DFT results

OFR2 run on In2Al2P3As (space group P-4m2) finished: volume = 23 Å3/atom
PBEsol run on CuPdMgGe (space group F-43m, No. 216) finished: volume = 15 Å3/atom
r²SCAN+D3(BJ) run on ordered SnS0.5Te0.5Se (space group Cm, No. 8) finished: lowest ω_opt(Γ) (< 0 if imaginary) = 48.70 cm⁻¹
SevenNet-0 (machine-learned potential) run on Ta2CSb (space group P63/mmc, No. 194) finished: E_form = -0.4 eV atom⁻¹